Computed values

- pyrite IrO<sub>2</sub>, biaxially strained by +1% in the (111) plane: r2SCAN+D3(BJ)-ATM+SOC computed band gap 0.00 eV [measured: unstrained IrO2 (rutile, P42/mnm): band gap = 0 eV (metallic, no gap)]
- simple cubic As: WC (remark: doubtful) density of states within about 0.2 eV of the Fermi level 0.403 states/eV per atom
- TiSnS<sub>4</sub> in P-3m1, biaxially strained by +2.4% in the (0001) plane: DFT-LDA computed band gap 0.00 eV
- GaB<sub>5</sub>N<sub>6</sub> in P-62m, biaxially strained by -2.4% in the (11-20) plane, cell otherwise fixed: SCAN mean electron mass 0.69 electron masses
- In3As2Sb in P2/m: r2SCAN+D3(BJ) density of states within about 0.4 eV of the Fermi level 0.485 states/eV per atom
- CoCuIn<sub>3</sub> in P3m1, biaxially strained by +1% in the (11-20) plane: DFT (PBE) lattice constant a 4.510 Å, lattice constant c 5.447 Å, density 8.161 g/cm³, mean distance to the nearest neighbour 2.671 Å, shortest distance from In to its first shell of neighbours 2.639 Å, longest distance from In to its first shell of neighbours 3.402 Å
- Fe<sub>3</sub>C<sub>2</sub> in I4/mmm, biaxially strained by +1% in the (001) plane: DFT (PBE) net moment 0.85 μB per atom
- InGa4AlN6 in P3m1: GFN1-xTB (tight binding) (remark: without LO-TO splitting) top optical phonon 529 cm⁻¹